{"formula": "tetragonal Ru₄Ga₂Al₂Ge", "sg": "I4/mmm, no. 139", "xc": "a learned potential, which relaxed it where DFT didn't", "volume, as a learned potential alone relaxes it [Å³ per atom]": 13.48, "formation energy, as a learned potential alone relaxes it [eV per atom]": -0.490, "energy above rivals, as a learned potential alone relaxes it [meV per atom]": 62}
{"formula": "CuAlSiSe4", "sg": "I-4", "xc": "DD-RSH-CAM", "computed band gap by DD-RSH-CAM [eV]": 2.68}
{"formula": "orthorhombic PrMgSn", "sg": "Pnma, no. 62", "xc": "DFT-r2SCAN", "density [g/cm³]": 5.72, "energy above competing phases [meV/atom]": 21}
{"formula": "orthorhombic NaIn₂Cl₃", "sg": "Cmmm, no. 65", "case": "(111) surface", "xc": "r2SCAN+rVV10", "ionization potential [eV]": 4.50}
{"formula": "tetragonal FeSn₂", "sg": "I4/mcm, no. 140", "xc": "DFT-r2SCAN", "formation energy [eV per atom]": 0.12}
{"formula": "orthorhombic Be(OH)₂", "sg": "P2₁2₁2₁, no. 19", "xc": "r2SCAN+rVV10", "hole self-trapping energy [eV]": 1.09, "depth of the self-trapped hole's level [eV]": 3.42}
{"formula": "triclinic LiSbClF₅", "sg": "P1, no. 1", "xc": "DFT-HSE06", "computed least direct gap [eV]": 5.26}
{"formula": "Si: silicon with 2 C and 1 O added, and 1 Si removed, structure 4c76c1", "xc": "Our DFT code (PBEsol)", "energy from the start [eV]": -0.93}
{"formula": "tetragonal TmScBC₂", "sg": "I4mm, no. 107", "xc": "DFT-r2SCAN", "formation energy [eV per atom]": -0.66}
{"formula": "Cr2RuC2", "sg": "Cmcm", "xc": "DFT-r2SCAN", "formation energy [eV per atom]": 0.17}
{"formula": "tetragonal UCoSb₂", "sg": "P4/nmm, no. 129", "case": "(001) surface", "xc": "DFT-r2SCAN", "adsorption energy of H by the try's functional [eV]": -0.08}
{"formula": "10 um 3C-C with 5E15/cm3 doping", "xc": "DFT-PBEsol", "energy above the binaries [meV per atom]": 0.0}
{"formula": "hexagonal BAs", "sg": "P6₃mc, no. 186", "measured": "BAs (cubic, F-43m): band gap = 1.81 eV", "xc": "DFT-HSE06", "computed band gap [eV]": 1.91}
{"formula": "cubic BaBi₃", "sg": "Pm3̄m, no. 221", "case": "(221) surface, different surface termination", "xc": "r2SCAN+rVV10", "surface energy [J/m²]": 0.55}
{"formula": "Heusler Ni2MnSn", "sg": "Fm-3m", "case": "(210) surface", "xc": "learned potential, on a structure that it relaxed and DFT didn't", "adsorption energy of H by a learned potential, which relaxed the structure [eV]": -0.67}
{"formula": "threefold vacancy beside Ti in HfO2 at Δμ(O) = −3.9 eV", "xc": "VASP (PBEsol, Makov-Payne)", "depth of the first electron [eV]": 1.45, "correlation energy U [eV]": 0.344, "binding energy [eV]": 0.485}
{"formula": "orthorhombic SrCaMgAs₂", "sg": "Cmc2₁, no. 36", "xc": "r2SCAN+rVV10", "formation energy [eV per atom]": -1.30}
{"formula": "monoclinic Ni₄Sb", "sg": "C2/c, no. 15", "xc": "DFT-r2SCAN", "remark": "the magnetic order is undecided", "net magnetic moment [μB per atom]": 0.00}
{"formula": "tetragonal BaY₂PdO₅", "sg": "P4/mbm, no. 127", "xc": "DFT-r2SCAN", "computed least direct gap [eV]": 2.64}
{"formula": "rhombohedral Ca₂PI", "sg": "R3̄m, no. 166", "xc": "r2SCAN+rVV10, with faces that a learned potential relaxed and DFT didn't", "formation energy of a 5 nm particle, from slabs that a learned potential relaxed and DFT didn't [eV per atom]": -1.515}
{"formula": "rhombohedral Pr₂ZnTiO₆", "sg": "R3̄, no. 148", "xc": "DFT-r2SCAN", "remark": "4f levels left out", "computed band gap [eV]": 3.47}
{"formula": "1% tensile-strained H–Ge₁Si₂–Cl slab at a sheet hole density of 16.5×10¹² cm⁻²", "xc": "VASP (PBE, rigid bands)", "Stark shift of the gap [meV]": 74}
{"formula": "cubic AgAl₅S₈", "sg": "F4̄3m, no. 216", "xc": "DFT-r2SCAN", "computed least direct gap [eV]": 1.96}
{"formula": "PrNiSb", "sg": "P63/mmc", "case": "(10-12) surface, no spin", "xc": "DFT-r2SCAN", "surface energy [J/m²]": 0.95}